Calculations on the point defect O_N (next to 4 Hf and 2 Zr) in HfZrN2 (P4/mmm) (1 in every 16 substituted) with GGA-PBEsol yield a substitution energy of -1.12 eV.

With PET-OMAD-S (machine-learned potential), we obtain for the point defect Zr_Nb in Nb (Im-3m) (1 in every 32 substituted) a substitution energy of 0.29 eV.

Calculations on the point defect In_Zn in ZnN2O6 (Pa-3) (1 in every 4 substituted) with MACE-MPA-0+D3(BJ) (machine-learned potential) yield a substitution energy of -0.22 eV.

With r²SCAN+D3(BJ), we obtain for the point defect P_C (site 6 of 6) in SnSi5C6 (P3m1) (1 in every 24 substituted) (remark: doubtful: it includes the strain energy of another functional's geometry) a substitution energy of 3.41 eV.

With PET-OMat-S (machine-learned potential), we obtain for the point defect In_W in a sheet of WS2 (1 in every 12 substituted) a substitution energy of 4.16 eV.

Calculations on the point defect Mg_Sc in ScVBr6 (P-31m) (1 in every 6 substituted) with rVV10 yield a substitution energy of 2.07 eV.

Calculations on the point defect Ge_In (site 2 of 3) in In3GaSe3S (P3m1) (1 in every 12 substituted) with PET-OMat-S+D3(BJ) (machine-learned potential) yield a substitution energy of 0.96 eV.

With PET-OMat-S (machine-learned potential), we obtain for the point defect Au_Pd in Pt5PdSi3 (C2) (1 in every 4 substituted) a substitution energy of 1.19 eV.

Calculations on the point defect Hg_Al (site 1 of 3) in LuAl3O6 (R3) (1 in every 12 substituted) with GGA-PBEsol (remark: doubtful) yield a substitution energy of 8.78 eV.

Calculations on the point defect Sb_Te (site 2 of 3) in Mo2STe3 (P3m1) (1 in every 12 substituted) with SevenNet-0 (machine-learned potential) (remark: doubtful: it includes the strain energy of another functional's geometry) yield a substitution energy of 0.33 eV.

Calculations on the point defect Bi_Te (site 1 of 6) in W2SeTe3 (Pm) (1 in every 12 substituted) with rev-vdW-DF2 (remark: doubtful: it includes the strain energy of another functional's geometry) yield a substitution energy of 1.06 eV.

Calculations on the point defect Co_Si (next to 3 Si and 1 Sn) in SnSi3 (R3m) (1 in every 21 substituted) with PET-OMat-S (machine-learned potential) yield a substitution energy of 1.40 eV.